Au2Ga5 (001) surface (No. 15), film thickness 9.8 Å | HSE06 | density of states within about 0.2 eV of the Fermi level 0.266 states/eV per atom
BaAuIn2Ge (I4mm) | LDA | density of states within about 0.2 eV of the Fermi level 0.328 states/eV per atom | shear modulus (Hill average) 27.47 GPa | Young's modulus (Hill average) 72.25 GPa | elastic constant C11 85.17 GPa | elastic constant C12 49.67 GPa | elastic constant C13 54.50 GPa
La2AgSi2 (010) surface (No. 12), film thickness 8.9 Å | MS-PBEl | density of states within about 0.2 eV of the Fermi level 0.769 states/eV per atom
Zr2NbSi2 (101) surface (No. 127), film thickness 11.4 Å | r²SCAN+D3(BJ)-ATM | density of states within about 0.2 eV of the Fermi level 0.563 states/eV per atom
ZrTi4Ir (100) surface (No. 12), film thickness 8.1 Å | HSE06 | density of states within about 0.2 eV of the Fermi level 0.640 states/eV per atom
Ni5GaSe2 (No. 139), atomically thin sheet, 2-layer | HSE06 | density of states within about 0.2 eV of the Fermi level 0.302 states/eV per atom
Gd2CoAl4Ge2 (100) surface (No. 139), film thickness 4.1 Å | PBEsol | density of states within about 0.2 eV of the Fermi level 0.863 states/eV per atom | spin polarisation near the Fermi level -36.26 % | largest spin moment on one atom 7.022 μB
Sc2PdAu (110) surface (No. 123), film thickness 4.7 Å | HISS | density of states within about 0.2 eV of the Fermi level 0.658 states/eV per atom
Ta4In (C2/m), (100) surface, 13.5 Å film | PBEsol | density of states within about 0.2 eV of the Fermi level 1.117 states/eV per atom
ScAg3Zn2 (10-10) surface (No. 194), film thickness 3.9 Å | r²SCAN (remark: doubtful) | density of states within about 0.2 eV of the Fermi level 0.544 states/eV per atom
TiBiSe2 (11-20) surface (No. 187), film thickness 7.0 Å | BEEF-vdW | density of states within about 0.2 eV of the Fermi level 0.450 states/eV per atom | largest spin moment on one atom 0.004 μB
Sr2Pd3 (110) surface (No. 64), film thickness 7.2 Å | HSE06 | density of states within about 0.2 eV of the Fermi level 0.295 states/eV per atom
Ti2Ni2Sn (P42/mnm), (100) surface, 13.5 Å film | PBEsol | density of states within about 0.2 eV of the Fermi level 0.728 states/eV per atom
LaTa2Fe3 (110) surface (No. 123), film thickness 4.3 Å | HSE06 | density of states within about 0.2 eV of the Fermi level 0.481 states/eV per atom | spin polarisation near the Fermi level -33.58 % | largest spin moment on one atom 2.675 μB
TiNbWAl (F-43m), (110) surface, 9.0 Å film | PBEsol | density of states within about 0.2 eV of the Fermi level 0.744 states/eV per atom
LaCu2, slab model of the (110) surface, film thickness ~13 Å | vdW-DF-cx | density of states within about 0.2 eV of the Fermi level 0.697 states/eV per atom
TaRuCo2 (100) surface (No. 139), film thickness 5.5 Å | v2-sregTM | density of states within about 0.2 eV of the Fermi level 1.461 states/eV per atom
TaNb6Ru7 (C2/m), (110) surface, 8.5 Å film | PBEsol | density of states within about 0.2 eV of the Fermi level 0.818 states/eV per atom
Gd2AgZn (110) surface (No. 123), film thickness 5.1 Å | BEEF-vdW | density of states within about 0.2 eV of the Fermi level 2.191 states/eV per atom | spin polarisation near the Fermi level -27.73 % | largest spin moment on one atom 6.830 μB
TiMoSn (I4/mmm), (110) surface, 6.7 Å film | SCAN+rVV10 | density of states within about 0.2 eV of the Fermi level 1.008 states/eV per atom
MgTi2Mo (P4/mmm), (110) surface, 4.5 Å film | PBEsol | density of states within about 0.2 eV of the Fermi level 1.149 states/eV per atom
HfAuAl (10-10) surface (No. 189), film thickness 17.5 Å | AM05 | density of states within about 0.2 eV of the Fermi level 0.545 states/eV per atom
Zr2RhAu6 (001) surface (No. 12), film thickness 12.5 Å | WC | density of states within about 0.2 eV of the Fermi level 0.538 states/eV per atom
HfTi2Te6 (P-31m), sheet, 4 layers | LDA | density of states within about 0.2 eV of the Fermi level 0.498 states/eV per atom